Computed values

[BEEF-vdW] Mo2BC (Cmcm): E_f = -0.26 eV/atom
[PBE+D3] GdAl2 (Fd-3m): E_f = -0.55 eV/atom
[HSE06] o-Ni4B3: E_f = -0.24 eV/atom [experiment: formation enthalpy -179.1 kJ/mol (orthorhombic, 298 K)]
[r2SCAN0] Ni3(BO3)2 (Pnnm): E_f = -2.26 eV/atom